Computed values

monoclinic titanium niobium nitride Ti5NbN6 in C2/m, no. 12; MACE-MPA-0 (machine-learned potential); mean atomic volume 9.8 Å^3/atom